According to r2SCAN meta-GGA, Al2Si2O7 (P-1) has an enthalpy of formation of -3.12 eV/atom. As measured, Al2Si2O7 (metakaolinite) has a formation enthalpy of -792.7 kcal/mol (298 K).
At the r²SCAN+U level, MgBeTi2V2O8 (No. 36) shows a net magnetization of 0.00 μB per atom.
According to Boltzmann equation in PET-OMat, on a structure that the potential relaxed and DFT didn't, Ni5SO8 (No. 166) (temperature: 300) has an isotropic average of the lattice thermal conductivity κ_l at 300 K from MLP-based BTE calculations of 2.98 W/(m·K), a MLIP-BTE lattice thermal conductivity κ_L in the best-conducting direction at 300 K of 3.22 W/(m·K), a phonon thermal conductivity κ_ph in the direction where it is lowest, from the Boltzmann equation with an ML potential at 300 K of 2.86 W/(m·K), a κ_ph anisotropy ratio (max/min, 300 K, MLFF + BTE) of 1.13, an average isotopically pure lattice thermal conductivity at 300 K (BTE, machine-learning potential) of 3.11 W/(m·K) and a mean relative phonon linewidth at 300 K (BTE, machine-learning potential) of 2.76 %.
At the HSE06 hybrid DFT level, RbSi3As3 (No. 31) shows a computed min. direct gap of 1.43 eV.
At the r²SCAN+U level, Ta2V4O9 (No. 158) shows a highest magnetic moment on any atom of 2.11 Bohr magnetons, a spontaneous magnetization of 0.00 T and an energy by which FM order is favored over the best competing order of -152.4 meV per magnetic atom.
At the Boltzmann equation in the hybrid HSE06 level, AcZnAsO (No. 166) shows a ratio of coherences' conductivity κ_C to total lattice thermal conductivity at 300 K (Boltzmann equation, HSE06) of 2.00 %, a lattice thermal conductivity anisotropy κ_max/κ_min at 300 K (HSE06) of 2.2, a smallest principal value of the lattice thermal conductivity tensor at 300 K (HSE06) of 3.51 W/(m·K), an average frequency-normalised phonon broadening at 300 K at the HSE06 level of 1.6 % and a mean phonon thermal conductivity at 300 K from Boltzmann transport with the HSE06 hybrid functional of 6.32 W/(m·K).
At the r2SCAN meta-GGA level, the Heusler LiPd2Ga (111) surface shows a surface formation energy of 1.19 J/m^2.
According to Boltzmann equation in PET-OMat, on a structure that the potential relaxed and DFT didn't, Ni2O3H2Cl (No. 62) (temperature: 300) has an isotropic average of the lattice thermal conductivity κ_l at 300 K from MLP-based BTE calculations of 3.72 W/(m·K), a MLIP-BTE lattice thermal conductivity κ_L in the best-conducting direction at 300 K of 4.27 W/(m·K), a phonon thermal conductivity κ_ph in the direction where it is lowest, from the Boltzmann equation with an ML potential at 300 K of 3.30 W/(m·K), a κ_ph anisotropy ratio (max/min, 300 K, MLFF + BTE) of 1.29, an average isotopically pure lattice thermal conductivity at 300 K (BTE, machine-learning potential) of 3.75 W/(m·K) and a mean relative phonon linewidth at 300 K (BTE, machine-learning potential) of 3.71 %.
According to r²SCAN+rVV10, Pt3S2 (No. 71) has a net magnetization of 0.00 μB per atom.
At the HSE06 hybrid DFT level, CuAlS2 (I-42d) shows a computed min. direct gap of 2.89 eV, a D_calc of 3.29 g/cc and an energy relative to competing phases of 60 meV per atom. Measurements on CuAlS2 (chalcopyrite, I-42d) find a band gap of 3.46 eV and a density of 3.47 g/cm³.
At the HSE06 hybrid DFT level, Zn5OS4 (No. 82) shows a computed energy band gap of 2.94 eV.
According to r²SCAN+rVV10, AlTiN2 (P4/mmm) has a compression modulus of 283 GPa.
According to r2SCAN meta-GGA, Co3GeSi5 (No. 64) has an enthalpy of formation of -0.32 eV/atom.
According to r2SCAN meta-GGA, Mg2SnN (No. 57) has a root mean square Fermi velocity of 9.71 10⁵ m/s, a Drude plasma frequency for E ∥ a of 5.85 eV, an unscreened plasma frequency along b of 6.85 eV and a plasma frequency ω_p along c of 1.58 eV.
At the HSE06 hybrid DFT level, SnGeO4 (Cmmm) shows an enthalpy of formation of -1.64 eV/atom.
At the r2SCAN meta-GGA level, Li4CuGa2 (No. 166) shows a compression modulus of 46 GPa.